{"formula": "WAg", "sg": "#221", "case": "at 2 GPa", "xc": "MACE-MPA-0 (machine-learned potential)", "volume [Å³/atom]": 16.5}
{"formula": "Pb2ZrSnO6", "sg": "P4/mmm", "xc": "DFT (PBE)", "volume [Å³/atom]": 14.4}